Simulation summary

[r2SCAN on r2SCAN+rVV10 geometries] OSG (SiCOH) with a Si-CH₂-Si to Si-O-Si ratio of 1:3 (Si₃₂C₁₆O₄₈H₃₂ cell), one He atom, at the minimum-energy site of one simulation cell, centre 2.93 Å from the closest atom of the guest-free glass, closest contact He···H = 2.93 Å (remark: not checked against measurements; the glass is a bond-switching model): solution energy (relative to the free gas, negative if bound) = 0.00 eV
[PBEsol on r2SCAN+rVV10 geometries] rutile TiO2 with 1 Al for Ti and 1 Cl for O in 8 formula units, lowest arrangement found, stress-free, space group Cm, the ideal rutile cell's axes a ≤ b (remark: this method missed its lab check): optical dielectric constant ε_opt (E ∥ a) = 6.20, high-frequency relative permittivity ε∞ in the b direction = 6.20, ε∞ along c = 7.35
[harmonic transition-state theory on optB88-vdW//rev-vdW-DF2] the reaction SiH3SiH* → SiH3* + SiH* on Si/Ti-terminated C54-TiSi2(131) (axes a < b < c) (remark: the same calculation in rev-vdW-DF2 missed its lab check on barriers; an adsorbate has partly split): base-10 logarithm of the forward reaction rate constant in s⁻¹ at 200 °C = 11.8, base-10 logarithm of the forward reaction rate constant in s⁻¹ at 300 °C = 11.9, base-10 logarithm of the forward reaction rate constant in s⁻¹ at 400 °C = 12.1
[r2SCAN meta-GGA] amorphous Ga-Zn-O with Ga:Zn = 1:5, Ga atom (neighbours O at 1.82, 1.84, 1.86 and 1.88 Å; nearest metal Zn at 2.80 Å; 2.32 Å from the defect) at an O vacancy (charge +1; the missing O was bonded to 1 Ga and 3 Zn; nearest metals Zn at 1.4 Å, Zn at 2.1 Å, Zn at 2.2 Å, Ga at 2.3 Å and Zn at 3.4 Å) (remark: not checked against measurements; a learned potential made the glass; this method's Ga and In couplings were 30 to 70% too small in two measured radicals; the isotropic part lacks core polarization; this form is never the stable one in HSE06): isotropic hyperfine parameter for ⁶⁹Ga = -36.8 MHz, smallest-magnitude ⁶⁹Ga A-tensor principal value = -35.4 MHz, intermediate-magnitude ⁶⁹Ga A-tensor principal component = -37.4 MHz, gallium-69 principal hyperfine parameter A of largest magnitude = -37.7 MHz
[r2SCAN meta-GGA] amorphous phase of In-Ga-Zn-O with 2:3:1 cation stoichiometry, O atom (bonded to 1 In and 2 Ga; 3.54 Å from the defect) at an O vacancy holding one H (charge +1; as H on metal; the missing O was bonded to 1 In and 2 Ga; nearest metals Ga at 2.0 Å, In at 2.0 Å, Ga at 2.4 Å, Ga at 3.5 Å and Zn at 3.5 Å) (remark: such values missed their lab check; a learned potential made the glass): ¹⁷O C_Q = 3.43 MHz, asymmetry parameter η of the electric field gradient tensor = 0.50
[RPBE-D3//r2SCAN+rVV10] H₂O on 2×1-reconstructed Si₀.₅Ge₀.₅(100) with both atoms of each dimer capped by one Cl, non-dissociative adsorption, θ = 0.82 nm⁻² (remark: not checked against measurements; one random arrangement of the alloy): adsorbate binding energy Eb (more negative = stronger binding) = -0.34 eV
[r2SCAN+rVV10] Sn-site Ga in free-standing 1T-SnS₂ single layer: most stable charge state for EF at midgap = -1 e
[r2SCAN meta-GGA] O-site N dopant in amorphous InGaZnO (In/Ga/Zn = 1/4/1), q = 0, d(N–Ga) = 1.90, 1.92 Å, d(N–In) = 2.27 Å (remark: a learned potential made the glass): Bader effective charge of that N = -1.16 e
[r2SCAN+rVV10] amorphous SiO₂ with 4.1×10¹⁴ OH/cm², reaction O-H* + HfI4 → O-HfI3* + HI at a full inhibitor layer of acetic acid (bound by AcOH + OH* → C2H3O2* + H2O; 3.4 per nm²), 1.45 nm² of surface per supercell (remark: an unconfirmed saddle; one patch of a glass that a learned potential made; the slab has a lower form): TS bond length of the reacting H–I pair = 3.96 Å, TS bond length of the reacting Hf–O pair = 2.46 Å, TS bond length of the reacting O–H pair = 0.96 Å, TS bond length of the reacting Hf–I pair = 4.76 Å
[transition-state theory with Eckart tunneling on PBE0-D3(BJ)//ωB97X-D3(BJ)] gas-phase protolysis MoO2Cl2 + (CH3)3CNH2 → MoO2((CH3)3CNH)Cl + HCl (remark: the same calculation in ωB97M-V missed its lab check on rates): log10 of the bimolecular rate constant in cm³/(molecule·s) at 100 °C (high-pressure limit) = -19.4, log10 of the bimolecular rate constant in cm³/(molecule·s) at 200 °C (high-pressure limit) = -18.6, log10 of the bimolecular rate constant in cm³/(molecule·s) at 300 °C (high-pressure limit) = -18.0, log10 of the bimolecular rate constant in cm³/(molecule·s) at 400 °C (high-pressure limit) = -17.6
[rev-vdW-DF2] Pt_6 on single-layer WS₂, no chemical reaction with the support (remark: the same calculation in r2SCAN+rVV10 missed its lab check): energy of the heaped or upright form less the flat-lying form = -1.36 eV
[r2SCAN meta-GGA] Cu (Fm-3m), substitutional Be on the Cu site at the (111) intrinsic stacking fault (remark: this method missed its lab check): Δγ per 1% of sites (dilute random solution estimate) = -2.3 mJ/m²
[transition-state theory on r2SCAN+rVV10] W(110) (clean surface), dicarbonyl(methylcyclopentadienyl)(nitrosyl)molybdenum adsorbed on a full inhibitor layer of aniline (bound by aniline → C6H6N* + ½ H2; 2.0 per nm²), 10 Pa gas pressure, 1.48 nm² cell (remark: not checked against measurements; with estimated vibrations): log10 of the equilibrium site occupancy (fraction of sites) by the intact molecule at 250 °C, neglecting reactions = 0.0
[scalar-relativistic MP2] an isolated pair of neutral B and Pd atoms, lowest electronic state found, relative to the separate atoms (remark: not checked against measurements; less sure, as one determinant describes the pair poorly): interaction energy ΔE_int at 0.7 Å = 164.3 eV
[HSE06 hybrid DFT] La+Nb co-substituted ZrO₂ with the tetragonal P42/nmc structure (cation-site fractions: 6.25% La, 6.25% Nb), zero stress, one Zr₂₈La₂Nb₂O₆₄ special quasirandom structure (SQS) (remark: not checked against measurements): shortest cell edge in the pseudocubic setting = 5.106 Å, length of the middle pseudocubic axis = 5.121 Å, longest pseudocubic axis = 5.238 Å
[HSE06-D3//r2SCAN+rVV10] AlMe2Cl adsorbed on bare amorphous InGaZnO4, coverage 0.86 per nm², intact (remark: not checked against measurements; one small patch, and a learned potential made the glass; at best metastable, as a reacted form is lower in r2SCAN+rVV10): energy of adsorption from one-half of an isolated [(CH3)2AlCl]2 molecule = -2.37 eV